First-principles data

Task: estimate the r2SCAN, with a whole hole result for Li2VMo3N6 [P63/mcm] (element: N, hole: whole) (remark: may be 1 to 2 eV off in a magnet with no gap).
Answer: energy of the first inflection in the nitrogen K-edge XANES in the full core-hole (FCH) approximation 398.2 eV, photon energy of the first N K-edge NEXAFS peak (FCH) 398.8 eV and N K-edge XANES main peak position with a full core hole 398.8 eV

Task: estimate the r2SCAN, with a whole hole result for trigonal Mg3N12W7 [No. 162] (element: N, hole: whole).
Answer: energy of the first inflection in the nitrogen K-edge XANES in the full core-hole (FCH) approximation 397.6 eV, photon energy of the first N K-edge NEXAFS peak (FCH) 399.3 eV, N K-edge XANES first-peak cross section (full core hole) 1.936 Mb and N K-edge XANES main peak position with a full core hole 399.3 eV

Task: estimate the r2SCAN, with a whole hole result for zinc blende titanium mononitride (element: N, hole: whole).
Answer: energy of the first inflection in the nitrogen K-edge XANES in the full core-hole (FCH) approximation 397.6 eV, photon energy of the first N K-edge NEXAFS peak (FCH) 398.6 eV, N K-edge XANES first-peak cross section (full core hole) 1.692 Mb and N K-edge XANES main peak position with a full core hole 400.2 eV